reaction Ru(dmpd)2* → Ru(CH3C(CH)CHC(CH2)CH3)(dmpd)* + H* on Ru(10-15) precovered with 5.9 O per nm², 1.69 nm² cell, dmpd: 2,4-dimethylpentadienyl
functional: RPBE//rev-vdW-DF2
remark: the layer rearranges into a higher form than its reference, and a lower one may exist; the search may have missed a lower arrangement of the layer
transition-state energy relative to the gas-phase reactant: 1.74 eV

the reaction CH3CH(CH3)OH* → CH3CH(CH3)O* + H* on Ir(111) precovered with 2.5 Me-amd per nm², 1.61 nm² cell, Me-amd: N,N'-dimethylacetamidinate
functional: RPBE//rev-vdW-DF2
remark: any barrier to entering the layer is left out
transition-state energy relative to the gas-phase reactant: 1.43 eV

the reaction Ni(CH2CHCH2)2* → Ni(CH2CHCH2)(CH2CHCH)* + H* on Ni/Si-terminated NiSi(111) precovered with 7.8 Ni per nm², 1.16 nm² cell
functional: RPBE//rev-vdW-DF2
remark: the barrier may be far too high, as the path may not begin at the reactant's lowest pose; a lower path, on which other bonds change too, may exist
transition-state energy relative to the gas-phase reactant: -0.98 eV

reaction AlI3* → AlI2* + I* on Al-terminated γ-TiAl(110) precovered with 17.5 F per nm², slab cell with a surface area of 1.37 nm²
functional: r2SCAN+rVV10//rev-vdW-DF2
remark: the same calculation in rev-vdW-DF2 missed its lab check on clean surfaces' barriers; the layer has a lower arrangement that the search missed; the surface itself rearranges; the layer rearranges into a lower form than its reference; the search may have missed a lower arrangement of the layer; may include a further rebuilding of the surface; the path may rise further; any barrier to entering the layer is left out; only an estimate, as no saddle converged; the slab's lower magnetic state isn't used
transition-state energy relative to the gas-phase reactant: -0.93 eV

reaction Cu(iPr-amd)* → Cu* + iPr-amd* on Al-terminated θ-CuAl2(001) precovered with 5.5 C2H5 per nm², 1.83 nm² cell, iPr-amd: N,N'-diisopropylacetamidinate
functional: RPBE//rev-vdW-DF2
remark: the surface itself rearranges; the layer rearranges into a higher form than its reference, and a lower one may exist
transition-state energy relative to the gas-phase reactant: 1.99 eV
ΔΔE_TS (covered − clean, each vs. gas phase): 4.09 eV

reaction HF* → F* + H* on Ru/Si-terminated CsCl-type RuSi(110) precovered with 10.3 F per nm², slab cell with a surface area of 0.97 nm²
functional: optB88-vdW//rev-vdW-DF2
remark: the same calculation in rev-vdW-DF2 missed its lab check on clean surfaces' barriers; the layer has a lower arrangement that the search missed; the barrier may be too high, as the path starts above the reactants' lowest state; the surface itself rearranges; counts from the reactant's rearranged layer; the top may be too high, as its layer is in a higher form than the reactant's; the search may have missed a lower arrangement of the layer; may include a further rebuilding of the surface; the layer is metastable; a lower path, on which other bonds change too, may exist
transition-state energy relative to the gas-phase reactant: 1.04 eV

Rh(hfac)(CO)$_2$* → Rh(CF$_3$C(O)CC(CF$_3$)O)(CO)$_2$* + H* step on a rhodium(111) surface precovered with 10.2 silicon atoms per nm², 1.57 nm² cell, hfac: hexafluoroacetylacetonate
functional: rev-vdW-DF2
remark: this method missed its lab check on clean surfaces' barriers; the barrier may be too high, as the path starts above the reactants' lowest state; the surface itself rearranges
transition-state energy relative to the gas-phase reactant: -2.27 eV

the reaction SiH3Cl* → SiH3* + Cl* on Si-terminated NiSi2(111) precovered with 1.7 PF3 per nm², 1.15 nm² cell
functional: optB88-vdW//rev-vdW-DF2
remark: the same calculation in rev-vdW-DF2 missed its lab check on clean surfaces' barriers; any barrier to entering the layer is left out; only an estimate, as no saddle converged
transition-state energy relative to the gas-phase reactant: 0.09 eV